formula & symmetry & method & zirconium electric field gradient (V$_{zz}$) [×10²¹ V/m²] & EFG asymmetry parameter η at the Zr site & unsigned quadrupole coupling constant (QCC) of Zr [MHz] & highest NQR transition frequency for Zr [MHz] \\
\hline
ZrTi$_3$ & Cmcm & DFT (r2SCAN) & 6.68 & 0.16 & 28.4 & 8.48 \\